DFT results

compound  symmetry  functional  remark  formation energy from the elements [eV atom⁻¹]
Zn4GeSb3  Pm-3m  GAM  -  0.45
B6 P5 Sb1  Cm  DFT (PBEsol)  -  -0.22
AuBF5  P4/n  PET-MAD-S 1.6 (machine-learned potential)  doubtful: it includes the strain energy of another functional's geometry  -2.12
Br4 Cs1 F2 Na1 V1  I-4m2  r2SCAN meta-GGA  -  -2.05
C1 Ge1 Sn8  R3m  WC  doubtful: it includes the strain energy of another functional's geometry  0.38
Cu4 Ni2 Sb7 Sn1  Pm  DFT (PBEsol)  -  -0.02
Cr1 Mn7  I4/mmm  MACE-MPA-0 (machine-learned potential)  -  0.01
HfNb2Si2C5  R3m  HSE06 hybrid DFT  doubtful: it includes the strain energy of another functional's geometry  0.02
Fe5 Ni2 Pt1  I4/mmm  r2SCAN meta-GGA  -  -0.13
Ni9ZnGa2  P4/mmm  DFT (PBEsol)  -  -0.25
Na3PTe4  Pmn21  PET-OMat-S (machine-learned potential)  -  -0.48
In2 O1  Imma  N12  doubtful: it includes the strain energy of another functional's geometry  -0.44